{"formula": "interstitial O2 in a-InGaZnO with In:Ga:Zn = 5:1:6", "case": "at a site beside a void where it rests at charge 0 as a triplet O2 molecule, with O bonded to no metal, and O bonded to no metal", "xc": "DD-PBE0", "remark": "a learned potential made the glass; not checked against measurements, and a related check on crystals missed; one site in one model", "transition level ε(−1/0) measured down from the CBM [eV]": 1.11}